Simulation summary

Calculations on an O atom (bonded to 1 Ga and 3 Zn at 1.83 to 2.30 Å) in a-InGaZnO<sub>4</sub> model prepared by cooling at 3 K/ps (defect-free, quenched sample 8) with r²SCAN (remark: such values missed their lab check; a learned potential made the glass) yield an electric quadrupole coupling constant C_Q of the O-17 nucleus of 3.05 MHz and an asymmetry parameter η of the electric field gradient tensor of 0.46.